First-principles data

hydroxylated (101) face of α-cristobalite SiO₂ with 4.9 OH nm⁻² present as single silanols, band of the bend of OH bonded to Hf and Si (the lower in wavenumber of 2 such; one mode per cell) at the reacting site after the step Ta-O-H* + HfCl4 → Ta-O-HfCl3* + HCl (earlier: TaCl5 binds at O-H and loses Cl as HCl, then H2O replaces the grafted group's Cl with OH, releasing HCl (four times)), 1.6 nm² cell by rev-vdW-DF2 (remark: not checked against measurements; the product may have lower forms; less sure, as it couples to atoms that were held) -> per-cell infrared absorption intensity for light polarized normal to the surface 16 km/mol
monoclinic zirconia (P2₁/c), pair made of strontium on the zirconium site and niobium on the zirconium site (Sr_Zr–Nb_Zr), charge -2, spin 1/2, about C1 symmetry, nucleus: Zr with 7 O at 1.99 to 2.31 Å, 3.92 Å from the atom with the most spin by PBEsol on HSE06 geometries -> site spin magnetisation (Voronoi-cell integration) 0.037 electrons
amorphous InGaO_x (In/Ga = 2/1), O atom (bonded to 1 In and 2 Ga; 3.90 Å from the defect) at an O vacancy (charge +2; the missing O was bonded to 3 In and 1 Ga; nearest metals In at 2.3 Å, Ga at 2.4 Å, In at 2.5 Å, In at 3.2 Å and Ga at 3.5 Å) by DFT-r2SCAN (remark: not checked against measurements; a learned potential made the glass; without the cell's charged background, about 0.2 eV higher per unit of positive charge; with the core hole its sign may differ) -> ΔE_B(O 1s, initial state) with respect to the pristine-film O average 0.43 eV, defect-induced initial-state shift in the O 1s binding energy of the same atom -0.01 eV
amorphous form of Ga₂O₃, Ga atom (bonded to 4 O; 2.99 Å from the defect) at interstitial H (charge -1; as H on metal; nearest metals Ga at 1.6 Å, Ga at 1.8 Å, Ga at 2.8 Å, Ga at 2.9 Å and Ga at 3.0 Å) by DFT-r2SCAN (remark: not checked against measurements; a learned potential made the glass; usually not the lowest form at this charge; without the cell's charged background, about 0.2 eV higher per unit of positive charge; with the core hole its sign may differ) -> ΔE_B(Ga 1s, initial state) with respect to the pristine-film Ga average 0.34 eV, defect-induced initial-state shift in the Ga 1s binding energy of the same atom 0.13 eV
acid hydrolysis of the Cd–Se bond in the CdSe cluster model Cd(OH)(H₂O)₂-SeH by aqueous H₃O⁺, 3 further explicit waters, etchant at 1 mol/L, hydrolysis by ωB97M-V/C-PCM//B3LYP-D4 (remark: this method missed its lab check; a structure keeps a stray imaginary mode; the metal has fewer neighbors than in many solids, so may react far more easily than its film; the metal may hold too few waters; ωB97M-V's barriers on metals are below measured ones) -> effective activation Gibbs energy at 25 °C (maximum rise above the lowest preceding minimum, reactants included) 53.9 kJ/mol, log₁₀(k_TST/s⁻¹) per bond (25 °C, [etchant] = 1 M) 3.4
single interstitial Fe atom in a-Si₃N₄, charge 0, mean over cells' lowest sites by DFT-r2SCAN (remark: a learned potential made the glass; the guest binds to a flaw of the glass in some cells; charge or spin leaves the guest in some cells; an electronic state is unsure) -> Q_B(Fe) 0.80 e, spin moment of the whole cell (N↑ − N↓) 3.5 μ_B
unpassivated θ-TaN(0001), Ta-terminated, ordered monolayer of the thiol C6H6S (R-SH → RS* + ½ H2, R = phenyl), 4.48 molecules per nm², 2 per cell by optB88-vdW on rev-vdW-DF2 geometries (remark: not checked against measurements; noisy by about 0.05 eV) -> substrate work function before coating 5.26 eV
bare C54-phase TiSi₂(001), surface Ti atom (bonded to 8 Si, and to Cl of the adsorbate; 0.1 Å above the adsorbate-free surface's top heavy atom; one of 2 alike) beside intact adsorbed MoCl5, coverage 0.64 per nm² by r2SCAN on r2SCAN+rVV10 geometries (remark: the thin slab distorts; the surface is metastable, as it has a lower form; at best metastable, as a reacted form is lower; may include a change of magnetic state) -> Q_Bader of Ti (final state, incl. core-hole charge) 0.93 e, μ_spin(Ti) with the core hole -2.11 μ_B
iridium (Fm-3m), Mn-C pair (Mn on Ir's site and interstitial C), 108-site supercell, 3.37 Å apart, sharing 3 host neighbours, C beside 6 Ir by DFT-r2SCAN -> change in relaxation volume upon pair formation 0.1 Å3, largest shift in position of any host atom 0.11 Å, net Bader charge of manganese 0.99 e, minimum Mn-Ir distance 2.69 Å, off-center displacement of Mn 0.04 Å, net Bader charge of carbon -0.61 e
reactant complex of the gas-phase insertion MoCp2Cl2 + SiH2 → Mo(SiH2Cl)Cp2Cl, singlet by r2SCAN-D4//ωB97X-D3(BJ) (remark: not checked against measurements) -> relative enthalpy at 298 K (vs. separated reactants) -113.9 kJ/mol
interstitial hydrogen near the interface between HfSiO₄ and Si(001), 0.2 Å into the amorphous HfSiO4 from interface 1, the upper (001) face of Si against HfSiO4, bonded to 1 Si at charge +1, bonded to 1 Si at charge -1 by DFT-r2SCAN (remark: one site in one model; shallow levels aren't counted) -> Fermi-level-independent charge state within the band gap of Si 1 e
single Cs atom on freestanding h-BN monolayer with a 21.8° tilt grain boundary of pentagon-heptagon (5-7) pairs containing N-N bonds, at its deepest site by r2SCAN+rVV10 -> z coordinate relative to the sheet's mid-plane -2.91 Å, Q_B(Cs) 0.88 e, Hirshfeld spin moment of Cs 0.00 μ_B, spin moment of the whole cell (N↑ − N↓) 1 μ_B, shortest Cs-N distance 2.86 Å, shortest Cs-B distance 3.37 Å
C-substituted AlSb (F-43m, 3.12% C occupancy on the Sb site, 5.4×10²⁰ cm⁻³), periodic array of neutral dopants, at the undoped r2SCAN+rVV10 lattice, no spin-orbit coupling by TASK on r2SCAN geometries (remark: not checked against measurements) -> E_V − E_F (undoped host with the same number of holes in jellium) 0.181 eV
amorphous InZnO_x (In/Zn = 2/1), In atom (neighbours O at 2.05, 2.22, 2.22, 2.23 and 2.60 Å; H at 1.88 Å; nearest metal In at 3.18 Å; 1.88 Å from the defect) at an O vacancy holding one H (charge +1; as H on metal; the missing O was bonded to 3 In and 1 Zn; nearest metals In at 2.1 Å, In at 2.2 Å, In at 2.5 Å, Zn at 2.7 Å and In at 3.6 Å) by LAK ΔSCF on r2SCAN geometries (remark: not checked against measurements; a learned potential made the glass; includes a lasting rearrangement of the glass; without the cell's charged background, about 0.2 eV higher per unit of positive charge) -> E_B(In 3d) − ⟨E_B(In 3d, defect-free film)⟩ 0.17 eV
CF₄ adsorbed on fluorinated bixbyite In₂O₃(111) with 3.4 bridging F per nm², coverage 0.56 per nm², intact by ωB97M-V//r2SCAN+rVV10 (remark: not checked against measurements) -> electronic adsorption energy ΔE_ads, exothermic negative -0.39 eV
neutral aqueous hydrolysis of MoO₂(OH)–OMoO₂OH (a cluster mimicking MoO₃) at the Mo–O bond, 4 further explicit waters, in pure water, hydrolysis by ωB97M-V/C-PCM//B3LYP-D4 (remark: this method missed its lab check; the change with temperature is unreliable; the metal has fewer neighbors than in many solids, so may react far more easily than its film; the metal may hold too few waters; ωB97M-V's barriers on metals are below measured ones; forms with a further bridge, which can be much lower, were left out) -> log10 k (Eyring, per bond, k in s⁻¹, 80 °C, pure water) 7.6, log10 k (Eyring, per bond, k in s⁻¹, 160 °C, pure water) 7.6
a single Ti adatom at an A step (with a square microfacet) of Mg(0001) by transition-state theory on r2SCAN+rVV10 (remark: this method missed its lab check on barriers; the search for paths was incomplete; the adatom is metastable, as it's lower once it enters or rearranges the surface; a saddle lies slightly off the traced path; only a scale, as the barrier is under 3 kT) -> rate constant k(250 °C) per path for terrace hops 1.9e+11 s⁻¹, rate constant k(400 °C) per path for terrace hops 3.2e+11 s⁻¹
Al/W co-substituted Pca2₁ ZrO₂ (Al on 6.25% of cation sites, W on 3.12% of cation sites), stress-free, one quasi-random Zr29Al2WO64 cell, uniform polarization reversal with the polar and spacer layers swapping roles by DFT-r2SCAN (remark: not checked against measurements) -> ferroelectric switching energy barrier 10.9 meV per formula unit, E_reversed − E_initial (dopants fixed in place) 5.5 meV per formula unit, spontaneous polarisation along c, taken as half the switched charge 34.5 μC cm⁻²
Mo substituting for Si at the coincidence interface of C54 TiSi₂(001) with Si-terminated 3C-SiC(111), one solute atom per 0.59 nm², matched at 3:7 surface cells, rotated by 10.7°, SiC strained by 1.6% and 1%, with a the shortest axis and c the longest by DFT-r2SCAN (remark: this method missed its lab check; an idealized interface, with no sites tried inside the SiC) -> free-surface minus interface segregation energy per solute atom (Rice-Wang, negative = embrittling), with the solute on the TiSi₂ fracture surface 0.71 eV, change in Griffith work of interfacial separation due to the solute, per unit area, solute on the TiSi₂ free surface after cleavage 0.19 J/m²
isolated H adatom on an unsupported TiS₃ monolayer by DFT-HSE06 (remark: a charge is only barely stable) -> q_max (stable charge states) 1 e, q_min (stable charge states) -1 e
formation of [MoO(C₄H₄O₆)(OH)(H₂O)₂] and H₂O from [MoO(OH)₃(H₂O)] and C₄H₆O₆ in aqueous solution, ligand, in any protonation state: L-tartrate by r2SCAN-D4/SMD//B3LYP-D4 with no outer waters (remark: not checked against measurements, and ωB97M-V/SMD's mean absolute error on binding constants is 9.3 log units) -> common logarithm of the reaction equilibrium constant at 25 °C 4.1
the gas-phase dissociative electron attachment e⁻ + SbMe2(NHtBu) → SbMe(NHtBu) + CH3⁻ by r2SCAN-D4//ωB97X-D3(BJ) (remark: not checked against measurements) -> thermochemical threshold at 0 K 2.33 eV
bare RuAl(110) surface, ordered monolayer of the amine C12H27N (R-NH2 → RNH2*, R = dodecyl), 3.19 molecules per nm², 2 per cell by rev-vdW-DF2 (remark: this kind of calculation missed its lab check; r2SCAN+rVV10's magnetism here may be an artefact; such tilts were far too large) -> mean polar angle of the tail axes w.r.t. the surface normal 56.5 °
interstitial Sn atom in organosilicate glass (SiCOH) with one methyl per three Si atoms, charge 0, mean over cells by r2SCAN+rVV10 on r2SCAN geometries (remark: not checked against measurements; the glass is a bond-switching model; an electronic state is unsure) -> E_m (10 Å, from lowest-energy site) 2.06 eV
AlHI₂ adsorbed on the (100) facet of NiAl with Al as the terminating layer by detailed balance with unit sticking on rev-vdW-DF2 (remark: this method missed its lab check on binding energies) -> log10 of the rate constant for desorption in s⁻¹ at 200 °C -13.2, log10 of the rate constant for desorption in s⁻¹ at 300 °C -8.0, log10 of the rate constant for desorption in s⁻¹ at 400 °C -4.3
*Mo(N(CH₃)₂)4 → *Mo(CH₃NCH₂)(N(CH₃)₂)3 + *H over Al/Mo(321) (Al precoverage 5.4 atoms/nm²), 1.67 nm² cell by RPBE//rev-vdW-DF2 -> transition-state energy relative to the gas-phase reactant 0.64 eV
Al₂O₃/In₀.₅Ga₀.₅As(110), As dangling bond (backed by two Ga and one In) with added F (charge 0; 0.3 Å into the amorphous Al2O3 from the interface; nearest its centre are As at 1.8 Å, F at 1.8 Å and Ga at 2.3 Å) in a stack by PBEsol on HSE06 geometries (remark: atoms' shifts narrowly missed their lab check; one small model of the interface; the alloy is an ordered stand-in; the passivant doesn't stay bonded at the defect; the defect has rebonded away from its first site) -> defect-induced initial-state ΔE_B(As 3d) for one atom at a distance of 1.8 Å from the defect center 0.26 eV, defect-induced initial-state ΔE_B(Ga 2p) for one atom at a distance of 2.3 Å from the defect center 0.19 eV, defect-induced initial-state ΔE_B(Al 2p) for one atom at a distance of 2.8 Å from the defect center -0.76 eV, average initial-state O 1s BE shift due to the defect for 2 atoms 2.8 Å from its center -0.04 eV, defect-induced initial-state ΔE_B(Ga 2p) for one atom at a distance of 3.0 Å from the defect center -0.02 eV, initial-state O 1s core-electron binding energy shift (ΔCEBE) induced by the defect on one atom lying 3.2 Å from its centre, the lower in value of 2 classes at that radius -0.93 eV
gas-phase dissociative ionization e⁻ + As(NMe2)2 → As(NMe2) + NMe2⁺ (rearranged) + 2 e⁻ by CCSD(T)//ωB97X-D3(BJ) (remark: not checked against measurements; a ground state's spin is unsure) -> thermochemical threshold at 0 K 8.12 eV
O diffusion along the Σ9 (111)/(-1-15)[1-10] asymmetric tilt grain boundary in fcc Cu by RPBE (remark: the same calculation in r2SCAN missed its lab check) -> E_seg relative to the most stable bulk Cu site (negative = bound) -0.72 eV
amorphous HfAl₂O₅ network, reaction Hf-O + H2 → Hf-H + H-O of one molecule with one Hf-O bond, at one 2 Å bond picked as typical, with the attacked Hf bonded to 7 O, and the leaving O to 1 Al and 2 Hf at angles of 103° and 121° to the bond by PBE0-D3(BJ) on r2SCAN+rVV10 geometries (remark: the same calculation in r2SCAN+rVV10 missed its lab check on reaction energies; a learned potential made the glass; the search is unsure in glasses with a metal; the attacked bond doesn't fully break) -> energy change on reaction, starting from the free gas and the gas-free glass (negative when favoured) 1.47 eV
amorphous GaZnO_x (Ga/Zn = 1/1), O atom (bonded to 3 Ga; 3.82 Å from the defect) at interstitial H (charge +1; as a hydroxyl; nearest metals Zn at 2.2 Å, Ga at 2.3 Å, Zn at 2.4 Å, Zn at 2.6 Å and Ga at 2.6 Å) by DFT-r2SCAN (remark: not checked against measurements; a learned potential made the glass; without the cell's charged background, about 0.2 eV higher per unit of positive charge; with the core hole its sign may differ) -> ΔE_B(O 1s, initial state) with respect to the pristine-film O average 0.81 eV, defect-induced initial-state shift in the O 1s binding energy of the same atom 0.01 eV
Ta(CH₃)₃Cl₂* → Ta(CH₃)₃Cl* + Cl* on the Si-terminated TaSi₂(10-12) surface with 6.5 CH₃/nm² preadsorbed, 1.53 nm² cell by r2SCAN+rVV10//rev-vdW-DF2 (remark: the same calculation in rev-vdW-DF2 missed its lab check on clean surfaces' barriers; the saddle has no imaginary mode on a rigid slab; the surface itself rearranges; the layer rearranges into a higher form than its reference, and a lower one may exist; it binds differently on the clean surface) -> transition-state energy relative to that on the clean surface, both referenced to the gas phase 2.39 eV